{"compound": "Sr,Ta-codoped polar orthorhombic HfO₂ (Pca2₁) with 6.25% Sr and 12.5% Ta on the cation sites", "system": "fully relaxed at zero stress, one Hf₂₆Ta₄Sr₂O₆₄ special quasirandom structure, uniform switching path that exchanges the polar and spacer layers", "method": "r²SCAN", "remark": "the same calculation in r2SCAN+rVV10 missed its lab check; real films switch at far lower fields", "ideal coercive field from the steepest point of the switching energy profile, forward [MV/cm]": 10.1, "backward-switching intrinsic Ec, from the steepest gradient of the energy–polarization path [MV/cm]": 14.5}
{"compound": "Al,Ta-codoped polar orthorhombic HfO₂ (Pca2₁) with 6.25% Al and 6.25% Ta on the cation sites", "system": "(001) film, 0% biaxial strain, Hf₂₈Al₂Ta₂O₆₄ SQS cell, homogeneous polarization switching via Pbcm with O crossing the cation planes", "method": "LDA", "remark": "the same calculation in r2SCAN+rVV10 missed its lab check; real films switch at far lower fields", "ideal coercive field from the steepest point of the switching energy profile, forward [MV/cm]": 16.6, "backward-switching intrinsic Ec, from the steepest gradient of the energy–polarization path [MV/cm]": 15.9}
{"compound": "polar orthorhombic (Pca21) Hf0.5Zr0.5O2 with Ag on 6.25% of the cation sites and compensating vacancies on 4.69% of the O sites", "system": "stress-free, one quasi-random Hf15Zr15Ag2O61 cell, uniform polarization reversal with oxygen crossing the cation planes, through Pbcm", "method": "r²SCAN", "remark": "the same calculation in r2SCAN+rVV10 missed its lab check; real films switch at far lower fields", "ideal coercive field from the steepest point of the switching energy profile, forward [MV/cm]": 22.3, "backward-switching intrinsic Ec, from the steepest gradient of the energy–polarization path [MV/cm]": 17.3}
{"compound": "wurtzite GaN with 16.7% In on the cation sublattice", "system": "(0001) film with εxx = εyy = +1% in the film plane, one Ga₄₀In₈N₄₈ SQS supercell, all dipoles reversed together via the layered hexagonal structure", "method": "LDA", "remark": "the same calculation in r2SCAN+rVV10 missed its lab check; real films switch at far lower fields", "ideal coercive field from the steepest point of the switching energy profile, forward [MV/cm]": 41.0, "backward-switching intrinsic Ec, from the steepest gradient of the energy–polarization path [MV/cm]": 40.9}
{"compound": "wz-AlN:Ca,Zr with 8.33% Ca and 8.33% Zr as percentages of all cation sites", "system": "(0001) film with εxx = εyy = -2% in the film plane, one Al₄₀Ca₄Zr₄N₄₈ SQS supercell, all dipoles reversed together via the layered hexagonal structure", "method": "r²SCAN+rVV10", "remark": "this method missed its lab check; real films switch at far lower fields", "ideal coercive field from the steepest point of the switching energy profile, forward [MV/cm]": 40.9, "backward-switching intrinsic Ec, from the steepest gradient of the energy–polarization path [MV/cm]": 39.1}
{"compound": "La,V-codoped polar orthorhombic HfO₂ (Pca2₁) with 3.12% La and 3.12% V on the cation sites", "system": "fully relaxed at zero stress, one Hf₃₀LaVO₆₄ special quasirandom structure, uniform switching path that exchanges the polar and spacer layers", "method": "r²SCAN+rVV10", "remark": "this method missed its lab check; another path to the same state is lower; real films switch at far lower fields", "ideal coercive field from the steepest point of the switching energy profile, forward [MV/cm]": 12.6, "backward-switching intrinsic Ec, from the steepest gradient of the energy–polarization path [MV/cm]": 14.4}
{"compound": "wz-AlN:Mg,Sn with 25% Mg and 25% Sn as percentages of all cation sites", "system": "0 GPa, one Al₂₄Mg₁₂Sn₁₂N₄₈ quasirandom supercell, spatially uniform +P to −P switching through P6_3/mmc", "method": "r²SCAN", "remark": "the same calculation in r2SCAN+rVV10 missed its lab check; real films switch at far lower fields", "ideal coercive field from the steepest point of the switching energy profile, forward [MV/cm]": 25.3, "backward-switching intrinsic Ec, from the steepest gradient of the energy–polarization path [MV/cm]": 24.3}
{"compound": "polar Pca2₁ phase of Hf₀.₂₅Zr₀.₇₅O₂ with 6.25 cat.% Sc and compensating vacancies on 1.56% of O sites", "system": "fully relaxed at zero stress, one Zr₂₃Hf₇Sc₂O₆₃ special quasirandom structure, uniform switching path that exchanges the polar and spacer layers", "method": "r²SCAN+rVV10", "remark": "this method missed its lab check; real films switch at far lower fields", "ideal coercive field from the steepest point of the switching energy profile, forward [MV/cm]": 9.9, "backward-switching intrinsic Ec, from the steepest gradient of the energy–polarization path [MV/cm]": 9.0}
{"compound": "N-substituted o-ZrO₂ (Pca2₁, polar) with N on 3.12% of anion sites and compensating vacancies on 1.56% of O sites", "system": "film normal (111), +2% biaxial strain, Zr₃₂O₆₁N₂ supercell, collective polarization reversal through Pbcm (No. 57), oxygen crossing the cation planes", "method": "r²SCAN", "remark": "the same calculation in r2SCAN+rVV10 missed its lab check; real films switch at far lower fields", "ideal coercive field from the steepest point of the switching energy profile, forward [MV/cm]": 16.1, "backward-switching intrinsic Ec, from the steepest gradient of the energy–polarization path [MV/cm]": 14.9}
{"compound": "wz-GaN:Mg,Zr with 16.7% Mg and 16.7% Zr as percentages of all cation sites", "system": "(0001) film with εxx = εyy = -2% in the film plane, one Ga₃₂Mg₈Zr₈N₄₈ SQS supercell, all dipoles reversed together via the layered hexagonal structure", "method": "LDA", "remark": "the same calculation in r2SCAN+rVV10 missed its lab check; real films switch at far lower fields", "ideal coercive field from the steepest point of the switching energy profile, forward [MV/cm]": 35.1, "backward-switching intrinsic Ec, from the steepest gradient of the energy–polarization path [MV/cm]": 34.9}
{"compound": "ferroelectric orthorhombic HfO₂ (space group Pca21) with 3.12% of the anion sites occupied by N and 3.12% by F", "system": "zero stress, Hf₃₂O₆₀N₂F₂ supercell, homogeneous switching with the polar and spacer layers exchanging roles", "method": "r²SCAN+rVV10", "remark": "this method missed its lab check; another path to the same state is lower; real films switch at far lower fields", "ideal coercive field from the steepest point of the switching energy profile, forward [MV/cm]": 17.7, "backward-switching intrinsic Ec, from the steepest gradient of the energy–polarization path [MV/cm]": 10.7}
{"compound": "polar orthorhombic (Pca21) Hf0.5Zr0.5O2 with Sr on 3.12% of the cation sites and compensating vacancies on 1.56% of the O sites", "system": "(001) film at 0% biaxial strain, one quasi-random Zr16Hf15SrO63 cell, uniform polarization reversal with oxygen crossing the cation planes, through Pbcm", "method": "PBEsol", "remark": "the same calculation in r2SCAN+rVV10 missed its lab check; real films switch at far lower fields", "ideal coercive field from the steepest point of the switching energy profile, forward [MV/cm]": 17.2, "backward-switching intrinsic Ec, from the steepest gradient of the energy–polarization path [MV/cm]": 17.8}